Formula	Symmetry	System	Method	Remark	Formation energy per atom [eV per atom]	observed
monoclinic Li2CoTiO4	P2/m	-	PBE	doubtful: it includes the strain energy of another functional's geometry	-2.10	-
TaMo2N3	P-3m1	-	SevenNet-l3i5 (machine-learned potential)	-	-0.47	-
trigonal C7Si	P3m1	-	SCAN	doubtful: it includes the strain energy of another functional's geometry	0.35	-
orthorhombic HfZrMo2Si2	Pmc21	-	MS2	doubtful: it includes the strain energy of another functional's geometry	-0.66	-
HfZrGeO6	P3m1	-	SCAN	doubtful: it includes the strain energy of another functional's geometry	-2.89	-
monoclinic FeMoPPb	Pm	-	PBE	-	0.04	-
trigonal bismuth scandate	P3m1	-	PBE	doubtful: it includes the strain energy of another functional's geometry	-2.19	-
monoclinic niobia	P21/m	-	PBE+D3(BJ)	-	-2.63	Nb2O5 (phase not stated): formation enthalpy = -1900.8 kJ/mol (298 K)
trigonal VTa5C6	P-3m1	-	revTPSS	doubtful: it includes the strain energy of another functional's geometry	-0.69	-
trigonal ordered ZnS0.5Se0.5	P3m1	ordered, space group P3m1, 25% unlike pairs	PBEsol	-	-0.73	-
tetragonal AgTl	P4/mmm	-	LDA	-	0.16	-
Ce2RuAlO6	P4/mmm	-	PBE	doubtful: it includes the strain energy of another functional's geometry	-2.54	-